Simulation summary

crystal; space group; theory; E_form [eV atom⁻¹]
KBiHgSe3; P21/m; r2SCAN+rVV10; -0.66
Cs₂PIBr₆; Fm3̄m; r2SCAN+rVV10; -0.95
ZnPd₄Sc₂La; R3̄m; r²SCAN; -0.78
C₁₈H₂₀N₆O₁₀; C2; r2SCAN+rVV10; -0.28
Zr6In2S; Fm-3m; r²SCAN; -0.59
Rb3PdF5; P4/mbm; r²SCAN; -2.48
C₁₆H₂₈N₆O₁₈P₄Zn₂; P1̄; r2SCAN+rVV10; -0.78
GdCrRuO6; Cc; r2SCAN+U; -2.24
Al₄ZnCu₃Y₂; P4̄m2; r²SCAN; -0.45
Hf₂GeSb; R3m; r²SCAN; -0.61
RbNaWS4; P21/m; r2SCAN+rVV10; -1.07
SnPd₅; Cmme; r²SCAN; -0.35
MgHfPt4Si2; Amm2; r²SCAN; -0.95
C₁₉H₁₂N₂O₂S; P1̄; r2SCAN+rVV10; 0.03
Ga₂Np; P6/mmm; r²SCAN; -0.55
LaCo5Ge3; Cmcm; r²SCAN; -0.28
Ru₃Sc₅; P4/mmm; r²SCAN; -0.54
AmAgBaSe₃; Cmcm; r2SCAN+rVV10; -1.65
VCsS₃; P1̄; r2SCAN+rVV10; -1.19
AlPdZr; P6₃/mmc; r²SCAN; -0.74
Mo₂YRbO₈; P3̄m1; r²SCAN; -2.61
La3Y; C2/m; r²SCAN; 0.02
InZn₂Pt; P6₃/mmc; r²SCAN; -0.33
AlTm₂Si₂; Immm; r²SCAN; -0.77